First-principles data

We ran HSE06 on r2SCAN geometries on a Ga atom (bonded to 4 O; 3.70 Å from the defect) at interstitial H (charge +1; as a hydroxyl; nearest metals Ga at 2.5 Å, In at 2.7 Å, In at 2.9 Å, Zn at 3.1 Å and Ga at 3.1 Å) in amorphous In-Ga-Zn oxide (In:Ga:Zn = 2:3:1) (remark: such values missed their lab check; a learned potential made the glass) and found that its quadrupole coupling C_Q of ⁷¹Ga is -14.2 MHz.
We ran r2SCAN meta-GGA on interstitial Rh (Rh_i) diffusion in trinickel silicide (Pm-3m, No. 221) and found that its Bader charge of Rh (at the transition state) is -1.09 e, its magnetic moment of Rh (at the transition state) is 0 μB, its relaxation volume (at the transition state) is 26.3 Å³, its shortest Rh-Ni distance (at the transition state) is 2.19 Å and its shortest Rh-Si distance (at the transition state) is 2.22 Å.
When the recoil ejection of Br from the surface of pristine Cu(110) after an uptake of 8.4 Br atoms nm⁻² (kick along the outward normal to the Br atom, which has 5 Br-Cu bonds to the surface and lies 0.16 Å below the highest atom, 0.72 nm² cell at 0 K, one trajectory after a recoil of 3.157 eV) is calculated with r2SCAN molecular dynamics (remark: may be off, as the trajectory didn't conserve energy well), the rise of the Br (at 221.01 fs) is 3.54 Å.
We ran rev-vdW-DF2//r2SCAN+rVV10 on the etch reaction ZrF4(s) + 2 CF3COOH(g) → ZrF2(CF3COO)2(g) + 2 HF(g) of bulk ZrF4 (C2/c) (remark: only r2SCAN+rVV10 has a lab check's verdict) and found that its overall reaction energy per atom removed is 2.45 eV.
When the point defect Pd_Ta in LiNbO3-type lithium tantalate is calculated with DD-RSH-CAM, the distance from the Pd atom to its nearest neighbour, O (charge 0) is 1.94 Å, the displacement of the Pd atom from the lattice site (charge 0) is 0.15 Å, the distance from the Pd atom to its nearest neighbour, O (charge -1) is 1.96 Å, the displacement of the Pd atom from the lattice site (charge -1) is 0.11 Å, the distance from the Pd atom to its nearest neighbour, O (charge -2) is 1.99 Å and the displacement of the Pd atom from the lattice site (charge -2) is 0.11 Å.
We ran ωB97M-V//r2SCAN+rVV10 on the reaction O-Zr(NMe2)3* + H2O → O-Zr(NMe2)2(OH)* + HNMe2 (co-reactant's ligand exchange; following O-H* + Zr(NMe2)4 → O-Zr(NMe2)3* + HNMe2; the grafted Zr is bonded to two O of the surface) on hydroxylated (-111) surface of monoclinic HfO2, bearing 2.3 terminal and 2.3 bridging OH groups per square nanometre (1.31 nm² cell) (remark: not checked against measurements) and found that its adsorption energy before reaction (negative if bound) is -1.34 eV, its reaction energy (from the separated reactants to the separated products) is -0.71 eV, its reaction energy (from the separated reactants to the adsorbed products, before desorption) is -1.24 eV and its desorption energy of the gaseous product is 0.53 eV.
We ran r2SCAN-D4/SMD//B3LYP-D4 with no outer waters on the aqueous conversion of [Ni(CH2N5)2(OH)(H2O)3]⁻ (octahedral, triplet, ligand bound by 2 ring N) to [Ni(CH2N5)2(OH)(H2O)]⁻ (square planar, singlet, ligand bound by 2 ring N) (balanced by liquid water; ligand, in any protonation state: 5-aminotetrazolate) (remark: not checked against measurements; a species may have a lower form) and found that its standard Gibbs energy change at 25 °C is 18.9 kJ/mol.
When the reaction Cl* + H* → HCl(g) (recombinative desorption) at an adatom and the nearest rest atom (Ge-Cl and Sn-H) on otherwise clean Ge(111)-2×2 with adatoms (1.66 nm² cell) is calculated with r2SCAN+rVV10, the Cl-H distance at the transition state (a bond that the reaction forms) is 1.62 Å, the Sn-H distance at the transition state (a bond that the reaction breaks) is 1.96 Å, the Ge-Cl distance at the transition state (a bond that the reaction breaks) is 2.65 Å and the lower bound on the transition state's imaginary frequency is 502 cm-1.
When H_i–V_Si in beta-silicon nitride (net spin 1 μB at charge -2 and 0 μB at charge -3) is calculated with HSE06 hybrid DFT (remark: one charge is never the lowest (negative U); such values missed their lab check), the emission width at 0 K (electron capture at charge -2) is 0.61 eV and the emission width at 0 K (hole capture at charge -3) is 0.47 eV.
We ran LAK on r2SCAN geometries on ZnO (hexagonal, P63mc) with 2.78% Bi occupancy on the Zn site (1.2×10²¹ cm⁻³) (periodic array of neutral dopants, at the undoped r2SCAN lattice, no spin-orbit coupling) (remark: not checked against measurements) and found that its band velocity relative to the undoped band's (corrected for the array's band folding, at the Fermi surface) is 0.91, its spectral weight kept by the unfolded band (at the Fermi surface) is 83 %, its share of the band on Bi (at the Fermi surface) is 4.1 % and its share of the band on the replaced atom before doping (at the Fermi surface) is 1.2 %.
We ran transition-state theory on RPBE with PBEsol's prefactor on a single Ta adatom at a type-A step edge (square microfacet) of Rh(111) (remark: the same calculation in r2SCAN+rVV10 missed its lab check on barriers; the adatom is metastable, as it's lower once it enters or rearranges the surface) and found that its rate per path of hopping along the step's foot (25 °C) is 12 s⁻¹, its rate per path of hopping along the step's foot (100 °C) is 2300 s⁻¹, its rate per path of hopping along the step's foot (250 °C) is 890000 s⁻¹ and its rate per path of hopping along the step's foot (400 °C) is 2.5e+07 s⁻¹.
We ran optB86b-vdW on r2SCAN geometries on Zn on Rh's site in RhSi (Pnma) (remark: not checked against measurements) and found that its solution energy (against bulk Zn and bulk Rh) is 1.94 eV.
We ran LAK on r2SCAN geometries on a Ga atom (bonded to 4 O; 3.79 Å from the defect) at interstitial H (charge +1; as a hydroxyl; nearest metals Ga at 2.5 Å, In at 2.7 Å, Ga at 2.9 Å, In at 3.1 Å and Zn at 3.1 Å) in amorphous InGaZnO4 (cooled at 3 K/ps) (remark: such values missed their lab check; a learned potential made the glass) and found that its quadrupole coupling C_Q of ⁷¹Ga is 17.7 MHz.
When Ir_Ru at the (111) CTB in ruthenium (Fm-3m, No. 225) is calculated with r2SCAN meta-GGA (remark: this method missed its lab check), the change in the fault energy per 1% of sites (estimated for a dilute random solution) is 7.4 mJ/m².
When Mn_i–Au_Si in diamond cubic silicon (Fd-3m, No. 227) (charge -1, spin 5/2, about C3v symmetry, nucleus: Si with 3 Si at 2.32 Å and 1 Au at 2.33 Å, 4.84 Å from the atom with the most spin) is calculated with DD-PBE0 on HSE06 geometries (remark: sensitive to the k-mesh; the isotropic part lacks core polarization), the isotropic ²⁹Si hyperfine coupling a is 3.18 MHz and the axial ²⁹Si hyperfine coupling b (A∥ = a + 2b) is -0.15 MHz.
We ran r2SCAN meta-GGA on In segregated to the coincidence interface between Cu(111) and Ti(0001) (substituting on the most compressed Cu site, one solute atom per 0.66 nm², matched at 4:3 surface cells, rotated by 30°, Ti strained by -0.6% and -0.6%) (remark: not checked against measurements; an idealized interface, with no sites tried inside the Ti) and found that its segregation energy from a substitutional site in bulk Cu (negative if bound) is -0.06 eV.
We ran optB86b-vdW on an antiparallel bilayer of GaSe-type GaTe midway between AbbA BaaB and AbbA CbbC stacking (sites lettered from the bottom, anions in capitals) (remark: not checked against measurements; sensitive to the choice of valence shells) and found that its energy relative to AbbA BaaB stacking is 17.97 meV per unit cell and its interlayer spacing between the facing atomic planes is 3.550 Å.
We ran r2SCAN+rVV10 on the reaction O-H* + SiCl4 → O-SiCl3* + HCl (first ligand exchange) on hydroxylated β-phase Ga2O3(010) surface, with terminal and bridging OH densities of 5.8 and 5.8 nm⁻² (1.37 nm² cell) and found that its change in the cell's outward dipole (after the step, with any gaseous product gone, from the surface before the step) is -0.41 e Å.
When the point defect Re_In in bixbyite indium(III) oxide (Ia-3, No. 206) (on the In site with 6 O neighbours at a mean 2.19 Å, net spin 1 μB at charge +3 and 2 μB at charge +2) is calculated with r2SCAN meta-GGA (remark: from an extrapolated curve; such barriers missed their lab check, and real ones can be far lower), the classical capture barrier from the configuration-coordinate curves (electron capture at charge +3) is 0.01 eV and the Marcus capture barrier (electron capture at charge +3) is 0.01 eV.
We ran r2SCAN + T-matrix and Boltzmann transport on the point defect Ru_Zn in wurtzite zinc oxide (P6_3mc, No. 186) (charge +2, no free-carrier scattering, 1e20 defects/cm³) (remark: this method missed its lab check on dopants that give free carriers; the defect's scattering is probably a little low) and found that its mean phonon-defect scattering rate from the force-constant change alone (1.5 THz) is 66 ns⁻¹, its mean phonon-defect scattering rate from the force-constant change alone (2 THz) is 47 ns⁻¹, its mean phonon-defect scattering rate from the force-constant change alone (3 THz) is 68 ns⁻¹ and its mean phonon-defect scattering rate from the force-constant change alone (4 THz) is 66 ns⁻¹.
We ran PBEsol on HSE06 geometries on N_C–Cl_C in 4H-silicon carbide (4H polytype, charge +1, spin 1/2, on the hexagonal site of C and the hexagonal site of C, about C1 symmetry, nucleus: Si with 3 C at 1.83 Å, 1 Cl at 2.43 Å and 2 Si at 2.64 Å, with the most spin) (remark: the isotropic part lacks core polarization) and found that its isotropic ²⁹Si hyperfine coupling a is -66.6 MHz and its axial ²⁹Si hyperfine coupling b (A∥ = a + 2b) is -36.9 MHz.
When WO2Cl2 on Si-terminated tetragonal WSi2(112) with 8.0 preadsorbed Cl atoms per nm² (1.24 nm² cell) is calculated with RPBE//rev-vdW-DF2 (remark: the same calculation in rev-vdW-DF2 missed its lab check on clean surfaces; the surface itself rearranges; the layer rearranges into a higher form than its reference, and a lower one may exist; an adsorbed state may be short-lived; it may split as it lands; the layer has a lower arrangement that the search missed; may include a further rebuilding of the surface), the change in adsorption energy from the clean surface (positive if weaker) is 3.64 eV.
We ran optB88-vdW on rev-vdW-DF2 geometries on an ordered monolayer of the carboxylic acid C19H38O2 (R-COOH → RCOO* + ½ H2, R = octadecyl) on bare Pd(111) (5.09 molecules per nm², 1 per cell) (remark: this kind of calculation missed its lab check; r2SCAN+rVV10's magnetism here may be an artefact; such changes were mostly too negative; noisy by about 0.05 eV) and found that its change in work function on coating is -1.38 eV.
We ran PBE0-D3(BJ)//ωB97X-D3(BJ) on the vapor-phase conversion of HfH3I and SiH4 into HfH4 and SiH3I by exchange of ligands (remark: not checked against measurements) and found that its reaction enthalpy at 298 K is 126.1 kJ/mol.
When the reaction HfH* + F* + H2(g) → HfH2* + HF(g) at a top Hf atom (originally bonded to 6 F; already out on the surface, 6.3 Å from its lattice site) on m-HfO2(-111) fluorinated to 18.3 F per nm² (in a rebuilt form of the surface, 1.31 nm² cell) is calculated with rev-vdW-DF2//r2SCAN+rVV10 (remark: not checked against measurements; includes a rearrangement of the surface; the surface has many rebuilt forms, and lower ones may exist; the surface is metastable, as it has a lower form), the reaction energy of the ligand's uptake is 1.99 eV.
We ran RPBE on r2SCAN geometries on Ge impurity in iridium oxide (P4_2/mnm, No. 136) (rich limits set by the pure elements or spontaneous vacancies, ignoring other compounds) (remark: not checked against measurements) and found that its equilibrium activation energy of diffusion as an interstitial, from its most stable site (Ir-rich) is 6.30 eV and its equilibrium activation energy of diffusion as an interstitial, from its most stable site (O-rich) is 8.13 eV.
When the ligand transfer F* + SiCl2(CH3)2 → Cl* + SiFCl(CH3)2, which hands Cl to a top Hf atom (originally bonded to 6 F) on amorphous HfOF2 (a-HfOF2) (1.39 nm² cell) is calculated with RPBE//r2SCAN+rVV10 (remark: not checked against measurements; one site of one small amorphous model), the energy of the most strongly bound state found (relative to the separated reactants) is -0.12 eV and the reaction energy (from the most strongly bound state found to the separated products) is 0.01 eV.
When gaseous SbF5 (name: antimony pentafluoride) is calculated with G0W0@ωB97X-D3(BJ)//ωB97X-D3(BJ), the binding energy of occupied level 1 (counted from the highest, with levels of like energy grouped) is 15.8 eV.
We ran PBEsol on r2SCAN geometries on interstitial Os (Os_i) diffusion in tantalum nitride (P-62m, No. 189) (remark: not checked against measurements) and found that its migration barrier (along [001]) is 2.41 eV and its upper bound on the migration barrier (in all three dimensions) is 3.43 eV.
We ran optB88-vdW on rev-vdW-DF2 geometries on an ordered monolayer of the aminosilane C12H29NSi (O-H* + R-SiMe2(NMe2) → O-SiMe2R* + HNMe2, R = octyl) on hydroxylated α-Al2O3(1-102) with 4.1 terminal and 4.1 bridging OH per nm² (2.05 molecules per nm², 1 per cell) (remark: not checked against measurements) and found that its reaction energy per molecule (from the uncoated surface and the gas, negative if favourable) is -1.82 eV.
When Cl_O-doped MgZnO2 (Pmc21) at 6.25% site fraction, 2.6×10²¹ Cl/cm³ (ordered alloy, periodic array of neutral dopants, site beside 2 Mg and 2 Zn, at the undoped r2SCAN lattice, site symmetry m) is calculated with r2SCAN meta-GGA (remark: the same calculation in HSE06 missed its lab check; another form is close in energy, and other methods may prefer it), the change from spin-orbit coupling in the optical effective mass (undoped host with as many electrons in rigid bands) is 0.0 %.
We ran RPBE//rev-vdW-DF2 on the reaction CH2C(CH)N* → CH2CCH* + N* on Al/Cu-terminated θ-CuAl2(101) (remark: the surface itself rearranges) and found that its activation barrier from the adsorbed reactant is 0.91 eV.